DFT results

[LDA] SnSi2C3 (Imm2), sheet, 2 layers: DOS within ~0.2 eV of EF = 0.223 states/eV per atom
[PET-OMAD-S (machine-learned potential)] ZrSiC2 (P3m1, trigonal): cell volume per atom = 13.2 Å³/atom
[LDA] Fe3NiB2(110) slab (Fmm2, orthorhombic), 5.4 Å slab (remark: doubtful: it includes the strain energy of another functional's geometry): surface energy γ = 3.37 J/m2
[WC] ordered Sc0.5In0.5N(110) slab (P4/mmm, tetragonal), 6.8 Å slab: surface energy γ = 1.11 J/m2
[PET-OMat-S (machine-learned potential)] NiCuAl(010) slab (Cm, monoclinic), 6.8 Å slab: surface energy γ = 1.78 J/m2
[GGA-PBE] LaNiZnSi(100) slab (Cmmm, orthorhombic), 6.2 Å slab: workfunction = 3.72 eV
[PET-OMat-S (machine-learned potential)] In2GaP3(010) slab (Imm2, orthorhombic), 12.1 Å slab: surface energy γ = 0.62 J/m2
[rev-vdW-DF2] NbWGe2Si2 (Cm), (010) surface, 8.2 Å film: workfunction = 4.79 eV
[LDA] Li2LuCl5 (I4/m), (100) surface, 8.1 Å film: calculated band gap Eg = 3.43 eV
[r²SCAN] SnPbSTe(11-20) slab (R3m, rhombohedral), 6.6 Å slab: conduction band minimum below the vacuum level = 3.95 eV
[PBE+D3(BJ)] nickel thiogallate (P-3m1, trigonal) (remark: not the ground state): cell volume per atom = 19.4 Å³/atom
[SevenNet-l3i5 (machine-learned potential)] Ru2CoNiAl2 (P2/m, monoclinic): cell volume per atom = 12.6 Å³/atom
[PBE0@PBE] PbCdSSe(11-20) slab (R3m, rhombohedral), 4.2 Å slab: conduction band minimum below the vacuum level = 2.83 eV
[SevenNet-0 (machine-learned potential)] RuCo3Al4 (P4/mmm), (110) surface, 10.1 Å film: surface energy γ = 2.21 J/m2
[GGA-PBEsol] α-GeTe (R3m), Br substituting for Te, 1 in 16: calculated maximum bandgap in the neighbourhood of the Fermi energy = 0.248 eV, calculated electronic gap between occupied and empty levels = 0.000 eV; vs expt.: undoped GeTe (R3m): optical gap 0.8 eV (crystalline, approximate absorption edge, probably Burstein-shifted above the true gap)
[LDA] ordered Sn0.5Ge0.5(100) slab (Fmmm, orthorhombic), 11.0 Å slab: surface energy γ = 0.57 J/m2